Compound & Space group & System & Theory & Electron affinity χ [eV] \\
\hline
RbSbF$_3$Br & P$\bar{1}$ & (010) facet, film 20.4 angstroms in thickness & PBEsol & 2.23 \\
Sr$_2$ZnSb$_2$ & Cmc2$_1$ & (100) facet, film 9.2 angstroms in thickness & PBEsol & 3.09 \\